With hybrid DFT (HSE06), we obtain for MgCdSTe [P3m1] a computed widest gap in the density of states around EF of 1.303 eV and a computed HOMO-LUMO gap of 1.303 eV.